Computed values

With PW91, we obtain for the (11-20) surface of Al<sub>2</sub>GaP<sub>2</sub>As (P3m1) (7.8 Å film) an electron affinity of 4.30 eV.
With DFT-PBEsol, we obtain for the (100) surface of ZrO2 (Pca21) (10.5 Å film) an electron affinity of 3.79 eV. Experiment gives ZrO2 (phase not stated) an electron affinity of 2.07 eV.
With DFT-PBE, we obtain for the (100) surface of TlBiSSe (C2/m) (22.6 Å film) an electron affinity of 3.56 eV.
Calculations on the (100) surface of HgMg2SeTe2 (Imm2) (4.5 Å film) with PBEsol+D3 yield an electron affinity of 3.32 eV.
Calculations on the (0001) surface of alpha-quartz SiO<sub>2</sub> (P3<sub>2</sub>21) (7.3 Å film) with PBE+D4 yield an electron affinity of 4.84 eV. Experimentally, SiO2 (amorphous) has an electron affinity of 0.9 eV (298 K).
Calculations on the (11-20) surface of ordered Al<sub>0.5</sub>Ga<sub>0.5</sub>P (P3m1) (7.8 Å film) with DFT (LDA) yield an electron affinity of 4.19 eV.
With DFT-PBE, we obtain for the (001) surface of carobbiite (KF) (10.8 Å film) an electron affinity of 0.83 eV.
Calculations on the (010) surface of ordered Ge<sub>0.5</sub>Si<sub>0.5</sub>O<sub>2</sub> (P2<sub>1</sub>2<sub>1</sub>2) (7.0 Å film) with MS2 yield an electron affinity of 4.36 eV.